First-principles data

According to DFT-r2SCAN, SnCo₂Sb in P6̄m2, no. 187 has a K0 of 115 GPa.
At the DFT-r2SCAN level, Bi2Ti2O7 in P212121 shows a K0 of 117 GPa.
At the DFT-r2SCAN level, SnIr₄Sb₃ in Pmm2, no. 25 shows a K0 of 177 GPa.
At the DFT-r2SCAN level, MoCaB₄ in Pbam, no. 55 shows a K0 of 186 GPa.